Calculated properties

With HSE06, we obtain for neutral Va_Ge (site 4 of 4) in Ge3C2 [I-4m2, #119] (calculated in a cell of 50 atoms) a DOS near EF (about ±0.4 eV) of 0.000 states/eV per atom.